Calculated properties

Within PET-MAD-S 1.6 (machine-learned potential), trigonal Mg₃BeSeTe₃ (P3m1) is found to have a volume of 29.0 A^3/atom.

Within GFN1-xTB (tight binding), tetragonal GeSi₂ (I4₁/amd) (-1% uniaxial strain along [100]) is found to have a volume of 22.7 A^3/atom.